Computed values

| compound | system | method | remark | infrared intensity (per cell, field normal to the surface) [km/mol] |
|---|---|---|---|---|
| SiO2(101) (α-cristobalite, 4.9 single silanols/nm²) | band of the Ru-C stretch of CH bonded to two C and Ru (one mode per cell) at the reacting site before the step O-Ru(C5H5)* + H2O → O-Ru(OH)* + CpH (earlier: RuCp2 binds at O-H and loses Cp as CpH), 1.6 nm² cell | r2SCAN+rVV10 | not checked against measurements; less sure, as it couples to atoms that were held | 0.3 |